- Zr₂Pt₉Sn (P4/mmm), Co_Pt (site 2 of 4), 1/18 substitution: r2SCAN+rVV10 (remark: doubtful: it includes the strain energy of another functional's geometry) substitution energy 1.3 eV
- LaIrCoSi₂ (I-4m2), Ni_Co, 1/5 substitution: PET-OMat-S (machine-learned potential) substitution energy 0.1 eV